- Sr12Pd12Ag12Zn8Ga (Pm-3m): DFT (r2SCAN) net magnetic moment μ 0.00 Bohr magnetons per atom
- Na2Zn11S12 (P-3m1): r²SCAN+rVV10 net magnetic moment μ 0.00 Bohr magnetons per atom
- BSe (R-3m): r²SCAN+D4 net magnetic moment μ 0.00 Bohr magnetons per atom
- La3GaHf5Se3S10 (C2/m): DFT (r2SCAN) net magnetic moment μ 0.00 Bohr magnetons per atom
- SrSc2Se4 (P2/m): HSEsol net magnetic moment μ 0.00 Bohr magnetons per atom
- Bi2Ge3Se6 (P21/m): r²SCAN+D4 net magnetic moment μ 0.00 Bohr magnetons per atom
- CuInMo3O8 (P63mc): DFT (r2SCAN) net magnetic moment μ 0.00 Bohr magnetons per atom
- Ni8Ir18Au (Immm): DFT (r2SCAN) net magnetic moment μ 0.00 Bohr magnetons per atom